Calculated properties

When K2GeBr2Cl2 [I4/mmm] is calculated with r2SCAN+rVV10, the electrons per atom (filled shells, K 3p) is 6.0, the band centre from the valence band top (filled shells, K 3p) is -14.09 eV, the electrons per atom (filled shells, Ge 4s) is 1.9, the band centre from the valence band top (filled shells, Ge 4s) is -6.87 eV, the electrons per atom (filled shells, Ge 4p) is 1.6 and the electrons per atom (filled shells, Br 4p) is 5.6.

We ran r2SCAN meta-GGA on NaLi3ZnTeO6 [C2] and found that its electrons per atom (filled shells, O 2p) is 5.2 and its band centre from the valence band top (filled shells, O 2p) is -2.30 eV.

When CaMgPd [Pnma] is calculated with r2SCAN meta-GGA, the electrons per atom (filled shells, Pd 4d) is 9.7 and the band centre from the Fermi level (filled shells, Pd 4d) is -3.05 eV.

When Ba3Au2Zn2Sb4 [P-3m1] is calculated with r2SCAN+rVV10, the electrons per atom (filled shells, Ba 5p) is 6.0, the band centre from the Fermi level (filled shells, Ba 5p) is -14.03 eV, the electrons per atom (filled shells, Au 5d) is 9.8, the band centre from the Fermi level (filled shells, Au 5d) is -4.98 eV, the electrons per atom (filled shells, Zn 3d) is 10 and the band centre from the Fermi level (filled shells, Zn 3d) is -7.69 eV.